Simulation summary

We ran HSE06 on N_O + H near the interface of amorphous Al2O3 on amorphous InGaZn4O7 (0.3 angstroms inside the Al2O3 (amorphous) from interface 1) (remark: one site in one model; includes a wider rearrangement of the stack; not checked against measurements) and found that its energy required to remove the H atom to a free neutral atom at fixed defect charge +3 is 4.37 eV, its energy required to remove the H atom to a free neutral atom at fixed defect charge +2 is 3.84 eV, its energy required to remove the H atom to a free neutral atom at fixed defect charge 0 is 4.53 eV and its dissociation energy for release of a free H atom, EF at midgap of a-InGaZn4O7 is 4.47 eV.
When the O atom (of those within 4 Å) whose 1s level changes most at an O vacancy (charge 0) in a-InGaO (In:Ga = 1:2) is calculated with LAK ΔSCF on r2SCAN geometries (remark: not checked against measurements; a learned potential made the glass; some sites may ionize in a larger cell; some sites include a lasting rearrangement of the glass), the average O 1s binding energy of the 3 sites bonded to 2 In and 2 Ga minus the average for O in the defect-free film is -0.04 eV and the average O 1s binding energy of the 14 sites bonded to 1 In and 2 Ga minus the average for O in the defect-free film is 0.03 eV.
We ran HISS on a non-defective Ga–O bond near the interface of amorphous SiO2 on the β-Ga2O3(-201) surface (0.0 Å into the β-Ga2O3 from interface 1, total charge 0, reaction: Ga-O + NH3 → Ga-NH2 + H-O) (remark: one path at one site in one model; an end point may not be fully relaxed; more than one step, with one saddle converged; the path dips below its start; not checked against measurements) and found that its forward activation energy is 0.72 eV.
When the reaction CH2C(O)CHCCH* → CH2CCHCCH* + O* on Al/Ir-terminated IrAl(110) precovered with 11.7 Al per nm² (1.02 nm² cell) is calculated with optB88-vdW//rev-vdW-DF2 (remark: not checked against measurements; the surface itself rearranges; an adsorbed state may be short-lived), the energy of reaction with all species adsorbed separately is -0.97 eV.
When Mo on Ga's site in β-Ga2O3 (C2/m) (charge 0, spin 3/2, on the Ga site with 6 O at a mean 2.00 Å, about Cs symmetry, nucleus: Ga with 4 O at 1.82 to 1.86 Å, 3.4 Å from the atom with the most spin, mean of 2 alike) is calculated with HSE06 (remark: the isotropic part lacks core polarization), the isotropic hf interaction constant a of ⁶⁹Ga is 17.9 MHz and the ⁶⁹Ga anisotropic hyperfine parameter b (A∥ = a + 2b) is 0.91 MHz.
We ran PBE0-D3(BJ) on the gas-phase reaction CHCCHCCO → CHCCCCO + H and found that its reaction enthalpy ΔrH at T = 298 K is 320.2 kJ mol⁻¹ and its ΔS_rxn (298 K, 1 bar) is 113 J/(mol K).
We ran ωB97M-V/C-PCM//B3LYP-D4 on Si–H oxidation in Si(SiH3)3–H (Si model cluster) by HO2⁻(aq) (concerted oxidation pathway, an alternative to the lowest one located, 4 additional explicit waters, etchant concentration 1 mol/L) (remark: this method missed its lab check; probably too high, as this functional overestimates saddles with a long O-O bond) and found that its free energy of activation ΔG_act (25 °C, max. rise from reactants or any prior minimum) is 94.4 kJ mol⁻¹.
We ran G0W0@ωB97X-D3(BJ)//ωB97X-D3(BJ) on gaseous NiCl2(py) (name: dichloro(pyridine)nickel) (remark: not checked against measurements) and found that its ionization energy of occupied level 31, counted from the highest, degenerate levels grouped is 17.3 eV, its ionization energy of occupied level 32, counted from the highest, degenerate levels grouped is 18.9 eV, its ionization energy of occupied level 33, counted from the highest, degenerate levels grouped is 21.6 eV, its ionization energy of occupied level 34, counted from the highest, degenerate levels grouped is 23.6 eV, its ionization energy of occupied level 35, counted from the highest, degenerate levels grouped is 25.3 eV and its ionization energy of occupied level 36, counted from the highest, degenerate levels grouped is 26.4 eV.
We ran optB88-vdW//rev-vdW-DF2 on H–I bond scission in HI* to give H* and I* on Si-terminated tetragonal MoSi2(112) in the presence of 14.5 preadsorbed O per nm² (simulation cell of 1.24 nm² in the surface plane) (remark: not checked against measurements; the surface itself rearranges; an adsorbed state may be short-lived; the layer rearranges into a lower form than its reference; the layer has a lower arrangement that the search missed; may include a further rebuilding of the surface) and found that its energy of reaction with all species adsorbed separately is -2.38 eV.
We ran transition-state theory with Eckart tunneling on PW6B95-D3(BJ)//ωB97X-D3(BJ) on the bimolecular gas-phase abstraction step NH2 + Al(CH3)2Cl → NH3 + Al(CH2)(CH3)Cl (remark: overstated, as the saddle lies below the reactants) and found that its log₁₀ of the second-order rate constant (cm³ molecule⁻¹ s⁻¹) in the infinite-pressure limit at 100 °C is -9.5, its log₁₀ of the second-order rate constant (cm³ molecule⁻¹ s⁻¹) in the infinite-pressure limit at 200 °C is -10.0, its log₁₀ of the second-order rate constant (cm³ molecule⁻¹ s⁻¹) in the infinite-pressure limit at 300 °C is -10.5 and its log₁₀ of the second-order rate constant (cm³ molecule⁻¹ s⁻¹) in the infinite-pressure limit at 400 °C is -10.8.
When perovskite CaTiO3 with 1 Zn and 2 Ta both substituting for Ti per 8 formula units (lowest-energy configuration found, zero stress, space group P1, pseudocubic axes with a ≤ b ≤ c) is calculated with r2SCAN+rVV10 (remark: not checked against measurements), the length of lattice vector a is 3.833 Å, the lattice parameter b is 3.847 Å, the lattice parameter c is 3.859 Å, the V per formula unit is 56.89 Å^3, the mean metal–anion–metal bridging angle between octahedra is 152.1 deg and the largest absolute difference between a cell angle and 90° is 1.4 deg.
We ran r²SCAN on a F(i)-Bi(Si) pair in diamond cubic Si (Fd-3m) (total magnetic moment 0 μB for q = +2 and 1 μB for q = +1) (remark: one charge is never the lowest (negative U); the pair isn't bound at some charges) and found that its configuration-coordinate difference ΔQ between the q = +2 and q = +1 equilibrium geometries is 1.81 amu^½ Å and its largest atomic displacement between the +2 and +1 charge states is 0.29 Å.
We ran B3LYP-D4/C-PCM with no outer waters on [Hg(C2H8N2)2]²⁺(aq) (roughly tetrahedral, singlet, ligand bound by 4 amine N; ligand, in any protonation state: ethylenediamine) and found that its minimum Hg–N(amine) bond distance is 2.307 Å and its d_max(Hg–N_amine) is 2.335 Å.
We ran HSE06 on a F(i)-Al(Si) pair in alpha-quartz SiO2 (energetically preferred configuration in each charge state) (remark: the supercell may bias an open shell's anisotropy; not checked against measurements) and found that its P_min (q = -1, EF at VBM), lowest principal value of the elastic dipole tensor Pij (P > 0 for expansion) is 5.1 eV, its second-largest principal value of the elastic dipole tensor Pij at q = -1 with the Fermi level at the valence band edge (positive sign for expansion) is 8.5 eV and its largest eigenvalue of the defect force-dipole tensor at charge -1, with the Fermi level at the valence band edge (positive when the defect expands the lattice) is 11.3 eV.
When a bilayer of H-MoSeTe (Se-Mo-Te from the bottom) in AbA BcB stacking (sites labeled bottom to top, uppercase for anions and lowercase for cations) is calculated with r2SCAN+rVV10, the spacing of the atomic planes bounding the van der Waals gap is 3.376 Å, the rigid-layer shear (C) mode frequency is 16.1 cm-1 and the out-of-plane rigid-layer mode frequency is 26.1 cm-1.
We ran harmonic transition-state theory on rev-vdW-DF2 on the elementary step cyclo[C(CO)CHCHCHCH]* → cyclo[C(CO)CCHCHCH]* + H* on the Pt(111) surface (remark: this method missed its lab check on barriers) and found that its log10 k_fwd (s⁻¹) at 200 °C is 0.8, its log10 k_fwd (s⁻¹) at 300 °C is 3.1, its log10 k_fwd (s⁻¹) at 400 °C is 4.8, its log10 of the reverse rate coefficient in s⁻¹ per surface site at 300 °C, for unit coverages of the reacting species is 6.8 and its log10 of the fraction of gas-phase collisions with the surface that lead to reaction at 300 °C is 0.0.
We ran PBEsol ΔSCF on r2SCAN+rVV10 geometries on a C atom (bonded to 2 H, C and Ga; C-C 1.53 Å, C-Ga 1.99 Å; one of 2 alike) of intact adsorbed GaEt3 on bare, unpassivated (110) GaAs (surface coverage 0.74 nm⁻²) (remark: its lab check passed, but had no case like this; at best metastable, as a reacted form is lower) and found that its C 1s core ionization energy (relative to the vacuum level of the surface with no adsorbate, calibrated using one experimental peak) is 288.35 eV.
We ran rev-vdW-DF2 on r2SCAN+rVV10 geometries on the reaction Si-CH3 + CH3OH → Si-OCH3 + CH4 of one molecule with one Si-CH3 bond in low-k organosilicate glass (SiCOH) with a 1:1 CH3:Si ratio (Si22C22O33H66 supercell) (a single 1.85 Å bond, picked for its low TS energy, between the attacked Si (bound to 2 O, 2 C) and the leaving C (bound to 3 H, 1 Si, angles to the bond 111°, 111°, 112°)) (remark: the same calculation in r2SCAN+rVV10 missed its lab check on reaction energies; the glass is a bond-switching model) and found that its energy change on reaction (starting from the free gas and the empty glass, by-product lost to the gas phase, negative if energetically favoured) is -1.19 eV.
When a freestanding 0.73-nm-thick (100)-oriented thin film of cubic PtAl (P2_13) (6 atomic planes, Al/Pt termination top and bottom (cut 0.92 Å above the next Al/Pt plane), top face with an ordered O layer of 4.2 nm⁻², 300 K, I ∥ the less conductive in-plane <100> axis, sphere-projected) is calculated with r²SCAN, the fraction of the ballistic conductance carried by the adsorbed O atoms is 4.0 %, the ballistic conductance projected onto layer 1 from the top (Al + Pt), normalized to the total is 15.6 %, the ballistic conductance projected onto layer 2 from the top (Al + Pt), normalized to the total is 15.7 %, the ballistic conductance projected onto layer 3 from the top (Al + Pt), normalized to the total is 15.5 %, the ballistic conductance projected onto layer 4 from the top (Al + Pt), normalized to the total is 16.1 % and the ballistic conductance projected onto layer 5 from the top (Al + Pt), normalized to the total is 16.2 %.
We ran RPBE on unsaturated Si bond on an Si atom bonded to one Ge, one O and one Si near the interface of HfO2/SiO2 on Si0.5Ge0.5(001) with the in-plane lattice constant of Si (0.7 Å into the Si0.5Ge0.5 from interface 1, the upper (001) face of Si0.5Ge0.5 against SiO2, total charge 0, reaction: Si• + H2 → Si-H + H) (remark: one path at one site in one model; the same calculation in HSE06 missed its lab check) and found that its ΔE of reaction, isolated reactants to isolated products is 1.27 eV.
When ScCp2Cl adsorbed on Al/Sc-terminated Al3Sc(111) precovered with 6.9 CH3 per nm² (simulation cell of 2.03 nm² in the surface plane) is calculated with r2SCAN+rVV10//rev-vdW-DF2 (remark: the same calculation in rev-vdW-DF2 missed its lab check on clean surfaces), the adsorption energy (negative values indicate binding) is -0.84 eV.
We ran rev-vdW-DF2//r2SCAN+rVV10 on NH2 at the H-terminated 4H-SiC(000-1) surface, one H atom per topmost C (coverage 1.02 per nm², reacted: NH3 (with H from the surface, unbound)) (remark: not checked against measurements; other products may be lower) and found that its ΔE_ads, reactive, from the gas phase (exothermic < 0) is -0.75 eV.
We ran RPBE//rev-vdW-DF2 on the reaction Rh(MeCp)(chd)* → Rh(chd)* + (MeCp)* on Rh(211) precovered with 7.9 O per nm² (1.78 nm² cell, chd: 1,3-cyclohexadiene) (remark: the layer rearranges into a higher form than its reference, and a lower one may exist; an adsorbate's ring lies on the surface, and has nearly left its metal; the reactant is unbound in this method, so this means little) and found that its activation energy (Ea) relative to the adsorbed reactant state is 0.07 eV.
When amorphous indium gallium zinc oxide (In:Ga:Zn = 3:2:1 in atomic ratio) with interstitial fluorine is calculated with DD-PBE0 (remark: a learned potential made the glass; not checked against measurements; a lower hop is often missed; one hop doesn't show how mobile it is), the site-to-site standard deviation of the lowest single-hop migration barrier of F in charge state -1 is 0.34 eV.
When a V_O defect in the vicinity of the interface between Al2O3 and the In-terminated (001) surface of InAs (0.2 Å into the InAs from interface 2, the lower cation-terminated (001) face of InAs against Al2O3, at a site bonded to 1 Al + 2 In, Fermi level at the VBM of InAs, against O2 molecules) is calculated with HSE06 (remark: one site in one model; includes a wider rearrangement of the stack; not converged with the cell's size; an unsure charge correction; not checked against measurements), the ΔEf, charge state +2 is 0.04 eV.
We ran r2SCAN+rVV10 on the ligand transfer Cl* + Si(CH3)3(NMe2) → NMe2* + SiCl(CH3)3, which hands NMe2 to a top Hf atom (originally bonded to 4 O and 3 Cl) on chlorinated (-111)-oriented slab of monoclinic HfO2 with 9.2 × 10¹⁴ chlorine atoms per cm² (lateral cell area of 1.31 nm²) (remark: a far lower form of the product probably exists; includes the strain of a crowded layer; the product has a lower form) and found that its length of the newly formed N-Hf bond in the product is 2.00 Å.
When the reaction B-O + HCl → B-Cl + H-O of one molecule with one B-O bond in borosilicate glass with four B to 15 Si (modelled as Si30B8O72) (at one 1.36 Å bond picked for a low transition state, with the attacked B bonded to 3 O, and the leaving O to 1 B and 1 Si at an angle of 138° to the bond, with the molecule beside it, before it reacts) is calculated with r2SCAN+rVV10 (remark: the glass is a bond-switching model), the leaving-group distance d(B–O_lg) at the attacked B is 1.37 Å, the B···Cl separation of the attacked centre and the guest molecule's Cl is 3.38 Å, the separation between the incoming molecule's Cl and the transferred H is 1.29 Å and the distance between the leaving O and the transferred H is 2.18 Å.
When Hf migration by the vacancy mechanism in NbB2 (P6/mmm) (on Nb's site, paired with a vacancy of Nb) is calculated with optB86b-vdW on r2SCAN geometries (remark: not checked against measurements; activation energies built on it missed their lab check), the migration barrier within the (001) plane is 6.21 eV, the upper bound on the migration barrier for three-dimensional diffusion is 9.31 eV and the peak energy of the highest impurity–vacancy exchange step, measured from the most strongly bound impurity–vacancy pair is 6.21 eV.
We ran r2SCAN ΔSCF on r2SCAN+rVV10 geometries on a Hf atom (in C4H12HfN2; bonded to 2 N, and to 4 O of the surface) of the adsorbed product of the step Hf(NMe2)3* → Hf(NMe2)2* + NMe2* (earlier: Hf(NMe2)4 dissociates at its bond to NMe2) on TiO2(101) (anatase, clean surface) (surface coverage 0.86 nm⁻²) (remark: its lab check passed, but had no case like this; its calibration, in a metal, may not carry over; the product may have lower forms; less sure for a transition metal in a compound) and found that its Hf 4f7/2 core ionization energy (relative to the vacuum level of the surface with no adsorbate, calibrated using one experimental peak) is 21.60 eV.
We ran ωB97M-V/SMD//B3LYP-D4 with 12 explicit outer waters and a learned potential's vibrations on the aqueous conversion of [La(C2H3O2)2(H2O)5]⁺ (capped square antiprismatic, singlet, ligand bound by 4 carboxyl O) to [La(C2H3O2)2(H2O)6]⁺ (capped square antiprismatic, singlet, ligand bound by 3 carboxyl O) (balanced by liquid water; ligand, in any protonation state: acetate) (remark: not checked against measurements; unsure by about 10 kJ/mol) and found that its ΔG°(25 °C) is 0.0 kJ mol⁻¹.
When the short-circuited IrO2(100)/Pca2_1-Hf0.5Zr0.5O2(001)/IrO2(100) heterostructure with each electrode terminated by its O plane (8 cation planes thick, ordered alloy, rutile IrO2 strained to fit the film, abrupt single-domain model, polarization counted from cubic fluorite, with 1/2 O added for each outermost cation at its top interface, polarized toward the top interface) is calculated with PBEsol on r2SCAN+rVV10 geometries (remark: not checked against measurements; an electrode reconstructed; the reference film became distorted at an interface; includes any change in the interface's reconstruction), the uncorrected reaction energy for adding oxygen to the stoichiometric interface from O2 at 0 K is -0.95 eV per O added.
We ran rev-vdW-DF2//r2SCAN+rVV10 on the reaction Sn* + 4 F* + 2 NH3(g) → Sn vacancy + SnF4(NH3)2(g) at a top Sn atom (originally bonded to 6 F) on SnF4(001) (lateral cell area of 1.65 nm²) (remark: not checked against measurements) and found that its overall reaction energy per removed atom is 1.04 eV.